Computed values

Within rev-vdW-DF2, Bi2SeS2 [R-3m] is found to have a volume of 27.2 Å³/atom. Within PBEsol+DMFT at 600 K with a fixed double counting, Ru2TaTi [#225] is found to have a magnetic ions' share of the states at the poorer edge of the gap by DMFT, taken as 0 if there is no gap or a wide band sets it of 0.00 %. Zr3Mn4Ge4 [Immm] was studied in r2SCAN meta-GGA, where its density equals 7.10 g/cm³, its energy above competing phases equals 42 meV/atom, its cohesive energy equals 4.71 eV/atom and its states at Fermi level equals 0.46 per eV per atom. F2Sr2Te [#164] (gap: HSE06, wavelength: 589, thickness: 500) was studied in r2SCAN with independent particles and HSE06's gap, where its spread of the onset of absorption between polarisations equals 0.04 eV, its absorption coefficient at 589 nm equals 0.00 per μm, its limiting solar efficiency of a film 500 nm thick equals 1.9 % and its electronic permittivity by independent particles equals 3.78. Within diffusion Monte Carlo on cohesion (with LDA's fixed nodes, against r2SCAN), scheelite-type zirconium(IV) silicate is found to have a correction by diffusion Monte Carlo to the cohesive energy of 0.12 eV per atom. MnPt2Se6 [#12] was studied in r2SCAN meta-GGA, where its volume equals 23.6 Å³/atom. Nd2NiSb2 [P63mc] was studied in r2SCAN+rVV10 (remark: 4f moments left out), where its magnetic moment equals 0.00 μB/atom. Within r2SCAN meta-GGA, Be2GeP4Si [#82] is found to have a formation energy of -0.40 eV/atom.